Computed values

hexagonal Al3 As1 Sb2 [P63mc, No. 186] by DFT-HSE06 → volume 27.1 Å³ per atom